When near-interface N vacancy in Al2SiO5/GaN(0001) (0.8 Å into GaN from interface 2, N-face GaN (000-1) / Al2SiO5, mixed 3 Ga, 1 Si coordination) is calculated with hybrid DFT (HSE06) (remark: one site in one model; this method missed its lab check), the one third of the trace of the 69Ga hyperfine tensor A, atom with the most spin, charge state +2 is 398.0 MHz.